Relaxed structures from a DFT study of CH3F adsorbed on Al-terminated D023-ZrAl3(110)

They can include metastable forms and reference structures, such as a clean host or a free molecule. Learned potentials proposed many of the starting structures, and made any amorphous part.

A slab (Al66CFH3Zr18), relaxed in rev-vdW-DF2 with the first 48 atoms held:
89
Lattice="12.1265 0 0 -0.2084 12.1247 0 0 0 25" pbc="T T F"
Al 6.063 0 6
Al 0.993 1.01 6
Al 8.05 2.021 6
Al 2.979 3.031 6
Al 10.036 4.042 6
Al 4.966 5.052 6
Al -0.104 6.062 6
Al 6.952 7.073 6
Al 1.882 8.083 6
Al 8.938 9.094 6
Al 3.869 10.104 6
Al 10.925 11.114 6
Al 3.529 0.505 7.417
Zr 10.662 1.439 7.417
Zr 5.437 2.602 7.417
Al 0.444 3.537 7.417
Al 7.502 4.546 7.417
Zr 2.508 5.481 7.417
Zr 9.41 6.644 7.417
Al 4.416 7.579 7.417
Al 11.474 8.588 7.417
Zr 6.481 9.523 7.417
Zr 1.256 10.685 7.417
Al 8.389 11.62 7.417
Al 6.063 0 8.834
Al 0.993 1.01 8.834
Al 8.05 2.021 8.834
Al 2.979 3.031 8.834
Al 10.036 4.042 8.834
Al 4.966 5.052 8.834
Al -0.104 6.062 8.834
Al 6.952 7.073 8.834
Al 1.882 8.083 8.834
Al 8.938 9.094 8.834
Al 3.869 10.104 8.834
Al 10.925 11.114 8.834
Zr 3.451 0.581 10.25
Al 10.584 1.516 10.25
Al 5.515 2.525 10.25
Zr 0.522 3.46 10.25
Zr 7.423 4.623 10.25
Al 2.43 5.558 10.25
Al 9.488 6.567 10.25
Zr 4.495 7.502 10.25
Zr 11.396 8.665 10.25
Al 6.403 9.599 10.25
Al 1.334 10.608 10.25
Zr 8.467 11.543 10.25
Al 6.065 0.002 11.578
Al 8.05 2.022 11.585
Al 10.036 4.042 11.586
Al -0.105 6.061 11.585
Al 1.88 8.082 11.58
Al 3.868 10.104 11.592
Al 1.008 1.022 11.722
Al 2.966 3.017 11.724
Al 4.979 5.064 11.722
Al 6.937 7.061 11.722
Al 8.951 9.106 11.719
Al 10.914 11.101 11.72
Zr 10.655 1.448 13.047
Zr 2.5 5.487 13.048
Zr 9.415 6.636 13.049
Zr 6.473 9.534 13.047
Zr 1.266 10.672 13.048
Zr 5.445 2.595 13.051
Al 3.474 0.551 13.419
Al 0.506 3.476 13.412
Al 7.437 4.61 13.42
Al 4.473 7.527 13.428
Al 11.407 8.65 13.411
Al 8.459 11.558 13.412
Al 6.079 0.002 14.217
Al 8.052 2.023 14.234
Al 10.036 4.042 14.236
Al 12.021 6.061 14.235
Al 1.871 8.08 14.22
Al 3.874 10.099 14.293
Al 1.002 1.021 14.54
Al 2.968 3.018 14.548
Al 4.972 5.064 14.545
Al 6.94 7.068 14.545
Al 8.945 9.104 14.542
Al 10.922 11.106 14.543
F 3.871 10.138 16.53
H 2.026 10.905 16.993
H 3.398 12.084 16.976
C 3.073 11.079 17.269
H 3.265 10.874 18.327

A slab (Al66CFH3Zr18), relaxed in rev-vdW-DF2 with the first 48 atoms held:
89
Lattice="12.1265 0 0 -0.2084 12.1247 0 0 0 25" pbc="T T F"
Al 6.063 0 6
Al 0.993 1.01 6
Al 8.05 2.021 6
Al 2.979 3.031 6
Al 10.036 4.042 6
Al 4.966 5.052 6
Al -0.104 6.062 6
Al 6.952 7.073 6
Al 1.882 8.083 6
Al 8.938 9.094 6
Al 3.869 10.104 6
Al 10.925 11.114 6
Al 3.529 0.505 7.417
Zr 10.662 1.439 7.417
Zr 5.437 2.602 7.417
Al 0.444 3.537 7.417
Al 7.502 4.546 7.417
Zr 2.508 5.481 7.417
Zr 9.41 6.644 7.417
Al 4.416 7.579 7.417
Al 11.474 8.588 7.417
Zr 6.481 9.523 7.417
Zr 1.256 10.685 7.417
Al 8.389 11.62 7.417
Al 6.063 0 8.834
Al 0.993 1.01 8.834
Al 8.05 2.021 8.834
Al 2.979 3.031 8.834
Al 10.036 4.042 8.834
Al 4.966 5.052 8.834
Al -0.104 6.062 8.834
Al 6.952 7.073 8.834
Al 1.882 8.083 8.834
Al 8.938 9.094 8.834
Al 3.869 10.104 8.834
Al 10.925 11.114 8.834
Zr 3.451 0.581 10.25
Al 10.584 1.516 10.25
Al 5.515 2.525 10.25
Zr 0.522 3.46 10.25
Zr 7.423 4.623 10.25
Al 2.43 5.558 10.25
Al 9.488 6.567 10.25
Zr 4.495 7.502 10.25
Zr 11.396 8.665 10.25
Al 6.403 9.599 10.25
Al 1.334 10.608 10.25
Zr 8.467 11.543 10.25
Al 6.059 0.002 11.587
Al 8.049 2.021 11.585
Al 10.035 4.04 11.586
Al -0.103 6.059 11.586
Al 1.883 8.083 11.587
Al 3.867 10.104 11.585
Al 1.008 1.024 11.72
Al 2.967 3.019 11.72
Al 4.979 5.066 11.722
Al 6.936 7.057 11.721
Al 8.945 9.101 11.711
Al 10.916 11.104 11.707
Zr 10.657 1.443 13.049
Zr 5.445 2.596 13.048
Zr 2.501 5.49 13.048
Zr 9.419 6.629 13.045
Zr 6.466 9.532 13.047
Zr 1.259 10.68 13.055
Al 3.467 0.567 13.411
Al 0.507 3.477 13.409
Al 7.439 4.607 13.412
Al 4.478 7.518 13.416
Al 11.402 8.659 13.448
Al 8.467 11.547 13.434
Al 6.065 0.003 14.235
Al 8.049 2.019 14.23
Al 10.037 4.035 14.236
Al -0.103 6.062 14.234
Al 1.879 8.083 14.236
Al 3.861 10.106 14.237
Al 1.009 1.027 14.53
Al 2.97 3.023 14.537
Al 4.977 5.064 14.544
Al 6.939 7.058 14.543
Al 8.924 9.074 14.505
Al 10.936 11.122 14.569
F 10.757 11.245 16.763
H 8.734 11.524 16.973
H 9.971 0.888 17.068
C 9.66 11.962 17.365
H 9.763 11.819 18.445

A slab (Al66CFH3Zr18), relaxed in rev-vdW-DF2 with the first 48 atoms held:
89
Lattice="12.1265 0 0 -0.2084 12.1247 0 0 0 25" pbc="T T F"
Al 6.063 0 6
Al 0.993 1.01 6
Al 8.05 2.021 6
Al 2.979 3.031 6
Al 10.036 4.042 6
Al 4.966 5.052 6
Al -0.104 6.062 6
Al 6.952 7.073 6
Al 1.882 8.083 6
Al 8.938 9.094 6
Al 3.869 10.104 6
Al 10.925 11.114 6
Al 3.529 0.505 7.417
Zr 10.662 1.439 7.417
Zr 5.437 2.602 7.417
Al 0.444 3.537 7.417
Al 7.502 4.546 7.417
Zr 2.508 5.481 7.417
Zr 9.41 6.644 7.417
Al 4.416 7.579 7.417
Al 11.474 8.588 7.417
Zr 6.481 9.523 7.417
Zr 1.256 10.685 7.417
Al 8.389 11.62 7.417
Al 6.063 0 8.834
Al 0.993 1.01 8.834
Al 8.05 2.021 8.834
Al 2.979 3.031 8.834
Al 10.036 4.042 8.834
Al 4.966 5.052 8.834
Al -0.104 6.062 8.834
Al 6.952 7.073 8.834
Al 1.882 8.083 8.834
Al 8.938 9.094 8.834
Al 3.869 10.104 8.834
Al 10.925 11.114 8.834
Zr 3.451 0.581 10.25
Al 10.584 1.516 10.25
Al 5.515 2.525 10.25
Zr 0.522 3.46 10.25
Zr 7.423 4.623 10.25
Al 2.43 5.558 10.25
Al 9.488 6.567 10.25
Zr 4.495 7.502 10.25
Zr 11.396 8.665 10.25
Al 6.403 9.599 10.25
Al 1.334 10.608 10.25
Zr 8.467 11.543 10.25
Al 6.064 0.001 11.585
Al 8.049 2.021 11.586
Al 10.034 4.041 11.585
Al 12.021 6.061 11.578
Al 1.882 8.084 11.592
Al 3.87 10.106 11.58
Al 1.006 1.022 11.72
Al 2.967 3.019 11.719
Al 4.978 5.067 11.722
Al 6.94 7.06 11.722
Al 8.953 9.108 11.724
Al 10.913 11.099 11.722
Zr 10.653 1.446 13.046
Zr 5.445 2.596 13.049
Zr 2.497 5.489 13.047
Zr 6.475 9.531 13.048
Zr 1.269 10.675 13.048
Zr 9.417 6.636 13.051
Al 3.466 0.571 13.411
Al 0.508 3.469 13.412
Al 7.436 4.61 13.42
Al 4.469 7.523 13.427
Al 11.426 8.642 13.42
Al 8.452 11.559 13.412
Al 6.065 0.002 14.235
Al 8.049 2.021 14.236
Al 10.034 4.039 14.234
Al 12.021 6.047 14.218
Al 3.872 10.115 14.22
Al 1.887 8.077 14.293
Al 1.001 1.014 14.543
Al 2.969 3.025 14.542
Al 4.97 5.065 14.545
Al 6.941 7.066 14.545
Al 8.952 9.105 14.548
Al 10.915 11.106 14.541
F 1.846 8.075 16.53
H 1.215 9.981 16.955
H -0.043 8.684 17.05
C 0.994 8.958 17.282
H 1.24 8.793 18.335

A slab (Al66CFH3Zr18), relaxed in rev-vdW-DF2 with the first 48 atoms held:
89
Lattice="12.1265 0 0 -0.2084 12.1247 0 0 0 25" pbc="T T F"
Al 6.063 0 6
Al 0.993 1.01 6
Al 8.05 2.021 6
Al 2.979 3.031 6
Al 10.036 4.042 6
Al 4.966 5.052 6
Al -0.104 6.062 6
Al 6.952 7.073 6
Al 1.882 8.083 6
Al 8.938 9.094 6
Al 3.869 10.104 6
Al 10.925 11.114 6
Al 3.529 0.505 7.417
Zr 10.662 1.439 7.417
Zr 5.437 2.602 7.417
Al 0.444 3.537 7.417
Al 7.502 4.546 7.417
Zr 2.508 5.481 7.417
Zr 9.41 6.644 7.417
Al 4.416 7.579 7.417
Al 11.474 8.588 7.417
Zr 6.481 9.523 7.417
Zr 1.256 10.685 7.417
Al 8.389 11.62 7.417
Al 6.063 0 8.834
Al 0.993 1.01 8.834
Al 8.05 2.021 8.834
Al 2.979 3.031 8.834
Al 10.036 4.042 8.834
Al 4.966 5.052 8.834
Al -0.104 6.062 8.834
Al 6.952 7.073 8.834
Al 1.882 8.083 8.834
Al 8.938 9.094 8.834
Al 3.869 10.104 8.834
Al 10.925 11.114 8.834
Zr 3.451 0.581 10.25
Al 10.584 1.516 10.25
Al 5.515 2.525 10.25
Zr 0.522 3.46 10.25
Zr 7.423 4.623 10.25
Al 2.43 5.558 10.25
Al 9.488 6.567 10.25
Zr 4.495 7.502 10.25
Zr 11.396 8.665 10.25
Al 6.403 9.599 10.25
Al 1.334 10.608 10.25
Zr 8.467 11.543 10.25
Al 6.061 -0.001 11.58
Al 8.049 2.021 11.592
Al 10.037 4.043 11.578
Al -0.103 6.064 11.585
Al 1.882 8.084 11.586
Al 3.867 10.103 11.585
Al 1.005 1.023 11.719
Al 2.968 3.018 11.72
Al 4.981 5.064 11.722
Al 6.939 7.058 11.724
Al 8.951 9.106 11.722
Al 10.909 11.102 11.722
Zr 10.654 1.451 13.047
Zr 5.447 2.59 13.048
Zr 2.502 5.49 13.047
Zr 6.473 9.528 13.048
Zr 1.262 10.678 13.049
Zr 9.418 6.638 13.051
Al 3.462 0.567 13.411
Al 0.514 3.474 13.412
Al 7.447 4.594 13.417
Al 4.479 7.518 13.411
Al 11.409 8.652 13.42
Al 8.445 11.569 13.428
Al 10.052 4.044 14.216
Al -0.101 6.065 14.234
Al 1.882 8.084 14.235
Al 3.867 10.103 14.235
Al 5.844 12.121 14.22
Al 8.055 2.017 14.294
Al 0.999 1.021 14.543
Al 2.977 3.023 14.543
Al 4.975 5.063 14.54
Al 6.941 7.059 14.548
Al 8.944 9.105 14.545
Al 10.912 11.11 14.545
F 8.046 2.068 16.532
H 6.213 2.875 16.972
H 7.612 4.022 16.982
C 7.259 3.023 17.265
H 7.431 2.808 18.324

A slab (Al66CFH3Zr18), relaxed in rev-vdW-DF2 with the first 48 atoms held:
89
Lattice="12.1265 0 0 -0.2084 12.1247 0 0 0 25" pbc="T T F"
Al 6.063 0 6
Al 0.993 1.01 6
Al 8.05 2.021 6
Al 2.979 3.031 6
Al 10.036 4.042 6
Al 4.966 5.052 6
Al -0.104 6.062 6
Al 6.952 7.073 6
Al 1.882 8.083 6
Al 8.938 9.094 6
Al 3.869 10.104 6
Al 10.925 11.114 6
Al 3.529 0.505 7.417
Zr 10.662 1.439 7.417
Zr 5.437 2.602 7.417
Al 0.444 3.537 7.417
Al 7.502 4.546 7.417
Zr 2.508 5.481 7.417
Zr 9.41 6.644 7.417
Al 4.416 7.579 7.417
Al 11.474 8.588 7.417
Zr 6.481 9.523 7.417
Zr 1.256 10.685 7.417
Al 8.389 11.62 7.417
Al 6.063 0 8.834
Al 0.993 1.01 8.834
Al 8.05 2.021 8.834
Al 2.979 3.031 8.834
Al 10.036 4.042 8.834
Al 4.966 5.052 8.834
Al -0.104 6.062 8.834
Al 6.952 7.073 8.834
Al 1.882 8.083 8.834
Al 8.938 9.094 8.834
Al 3.869 10.104 8.834
Al 10.925 11.114 8.834
Zr 3.451 0.581 10.25
Al 10.584 1.516 10.25
Al 5.515 2.525 10.25
Zr 0.522 3.46 10.25
Zr 7.423 4.623 10.25
Al 2.43 5.558 10.25
Al 9.488 6.567 10.25
Zr 4.495 7.502 10.25
Zr 11.396 8.665 10.25
Al 6.403 9.599 10.25
Al 1.334 10.608 10.25
Zr 8.467 11.543 10.25
Al 6.064 0 11.585
Al 8.048 2.025 11.587
Al 10.036 4.043 11.585
Al -0.104 6.062 11.587
Al 1.886 8.082 11.585
Al 3.87 10.105 11.586
Al 1.009 1.027 11.721
Al 2.966 3.018 11.722
Al 4.978 5.064 11.72
Al 6.939 7.058 11.72
Al 8.949 9.103 11.707
Al 10.918 11.108 11.711
Zr 10.653 1.455 13.047
Zr 5.443 2.594 13.048
Zr 2.499 5.488 13.048
Zr 6.477 9.528 13.049
Zr 1.271 10.676 13.045
Zr 9.415 6.642 13.055
Al 3.467 0.566 13.412
Al 0.506 3.477 13.416
Al 7.438 4.607 13.411
Al 4.478 7.516 13.409
Al 11.402 8.659 13.448
Al 8.463 11.544 13.433
Al 6.065 0.001 14.23
Al 8.047 2.02 14.235
Al 10.034 4.049 14.237
Al -0.104 6.066 14.236
Al 1.883 8.082 14.234
Al 3.875 10.102 14.236
Al 1.008 1.024 14.542
Al 2.968 3.02 14.544
Al 4.974 5.062 14.537
Al 6.936 7.057 14.53
Al 10.945 11.129 14.504
Al 8.932 9.084 14.57
F 8.801 9.264 16.765
H 8.571 11.296 16.96
H 7.06 10.302 17.076
C 8.115 10.383 17.363
H 8.266 10.285 18.442
